Calculated properties

## tungstic oxide (P2_1/c), oxygen-site fluorine, 4e position, CN = 2 (W), average neighbour distance 1.91 Å
r2SCAN results
distance between F and its nearest neighbor W in the +1 charge state: 2.04 angstrom
off-center distance of the F dopant, charge state +1: 0.06 angstrom